First-principles data

AlB2-type tantalum diboride, shear strain of +3.38% between the [11-20] and [1-100] directions | DFT-r2SCAN | density of electronic states g(E) within roughly 0.2 eV on either side of the Fermi level 0.320 states/eV per atom | average Fermi velocity 8.978 10⁵ m/s | E_strained − E_unstrained 7.659 meV atom⁻¹ | shear stress τ 7.819 GPa
rock-salt magnesium oxide, under biaxial strain of +1.5% in the (111) plane | DFT-r2SCAN | computed bandgap 5.34 eV [measured: unstrained MgO (magnesia, Fm-3m): band gap = 7.8 eV]
ZnAl2SnN4 [Pm] | DFT-r2SCAN | directional harmonic mean hole mass ⟨1/mh*⟩⁻¹ 0.598 mₑ
trigonal TaW2MoSe8 [P3m1, No. 156], under biaxial strain of -1.2% in the (0001) plane | DFT (LDA) | computed bandgap 0.00 eV
monoclinic Ge5Si2C3 [Cm, No. 8] | PET-MAD-S 1.6 (machine-learned potential) | ΔEf 0.67 eV per atom
monoclinic HfTaS2Se2 [Pm, No. 6], under biaxial strain of +3% in the (100) plane | PBE+D3(BJ) | cell length a 5.861 Å | b-axis length 3.606 Å | unit cell dimension c 6.272 Å | crystallographic density Dx 7.285 g/cm^3 | mean nearest-neighbour distance 2.545 Å | minimum first-shell distance around Se 2.610 Å
tetragonal Pb2WMoO8 [I-4, No. 82], (100) plane strained biaxially by +3%, remaining dimensions unchanged | DFT-PBE | mean nearest-neighbour distance 1.937 Å | minimum first-shell distance around W 1.803 Å | largest W–ligand distance in the first coordination shell 1.820 Å
Al4HfZrC5 [R3m], -2% biaxial strain in the (11-20) plane | DFT-PBE | cell length a 3.302 Å | unit cell dimension c 40.25 Å | crystallographic density Dx 5.653 g/cm^3 | mean nearest-neighbour distance 2.060 Å | minimum first-shell distance around C 1.917 Å | largest C–ligand distance in the first coordination shell 2.378 Å
tetragonal Na5AuO2S [P4/mmm, No. 123], under biaxial strain of -2.4% in the (001) plane | DFT-PBE | directional harmonic mean hole mass ⟨1/mh*⟩⁻¹ 1.504 mₑ | E_strained − E_unstrained 5.618 meV atom⁻¹ | average in-plane stress (tensile positive) -1.822 GPa
Sn2BiTaO6 [Fm-3m] | MACE-MPA-0 (machine-learned potential) | atomic volume 15.7 A^3/atom
NaLi2F3 [P2/m], +1% biaxial strain in the (010) plane | DFT-PBE (remark: doubtful) | directional harmonic mean hole mass ⟨1/mh*⟩⁻¹ 2.669 mₑ
orthorhombic CdSb2 [Pna2_1, No. 33] | AM05 | atomic volume 35.5 A^3/atom
2H-tungsten diselenide [P6_3/mmc, No. 194], under biaxial strain of -2% in the (0001) plane | GFN1-xTB (tight binding) | E_strained − E_unstrained 9.906 meV atom⁻¹ | average in-plane stress (tensile positive) -4.372 GPa
In8Te3Se3S2 [P3m1] | PBE+D3(BJ) | atomic volume 30.8 A^3/atom
B2 ruthenium aluminide, (001) plane strained biaxially by +2%, remaining dimensions unchanged | revPBE | density of electronic states g(E) within roughly 0.2 eV on either side of the Fermi level 0.834 states/eV per atom | average Fermi velocity 5.312 10⁵ m/s
tetragonal Sn2Pb3Ge5 [I-4m2, No. 119] | RPBE | density of electronic states g(E) within roughly 0.2 eV on either side of the Fermi level 0.128 states/eV per atom
VFeCl6, two-dimensional structure | DFT-PBEsol | mean nearest-neighbour distance 2.336 Å | thickness between the outermost atoms 2.702 Å | cell length a 5.986 Å | average nearest-neighbor distance at the 6-coordinate V site 2.329 Å
orthorhombic Sr2ScNbO6 [Pmm2, No. 25] | MACE-MPA-0 (machine-learned potential) | atomic volume 13.9 A^3/atom
tetragonal La2ScAlO6 [I4/m, No. 87] | MACE-MPA-0 (machine-learned potential) | atomic volume 12.2 A^3/atom
orthorhombic VWN2 [Pmn2_1, No. 31], under biaxial strain of +4.5% in the (001) plane | DFT-PBEsol | atomic volume 11.5 A^3/atom
monoclinic Li5NaCl6 [C2/m, No. 12] | PET-MAD-S 1.6 (machine-learned potential) | frequency of the lowest Γ-point optical mode (negative values denote imaginary frequencies) 84.48 cm⁻¹
orthorhombic BaCoSO [Cmcm, No. 63], under biaxial strain of +2% in the (100) plane | PET-OMat-S (machine-learned potential) | atomic volume 20.8 A^3/atom
tetragonal InSc2AlN4 [P-4m2, No. 115] | MACE-MPA-0 (machine-learned potential) | frequency of the lowest Γ-point optical mode (negative values denote imaginary frequencies) 96.83 cm⁻¹
orthorhombic VWTi2O8 [Pmmm, No. 47] | DFT (LDA) | largest local magnetic moment (spin contribution) 0.868 μB